DFT results

| Crystal | Case | Functional | Remark | Log10 of the net rate per site in s⁻¹, ignoring competing reactions (150 °C) | Log10 of the net rate per site in s⁻¹, ignoring competing reactions (250 °C) | Log10 of the net rate per site in s⁻¹, ignoring competing reactions (350 °C) |
|---|---|---|---|---|---|---|
| a-SiO2 (4.1 OH/nm²) | reaction [CH3O3S]* + Ru(EtCp)2 → EtCp* + [CH3O3S]Ru(EtCp) (Ru(EtCp)2 = bis(ethylcyclopentadienyl)ruthenium) at a full inhibitor layer of methanesulfonic acid (bound by MeSO3H + OH* → CH3SO3* + H2O; 3.4 per nm²), 10 Pa gas pressure, 1.45 nm² cell | transition-state theory on r²SCAN+rVV10 | not checked against measurements; from a constrained structure, not a true saddle; one patch of a glass that a learned potential made; the constraint may raise the top; the slab has a lower form; with estimated vibrations | -39.6 | -32.7 | -27.9 |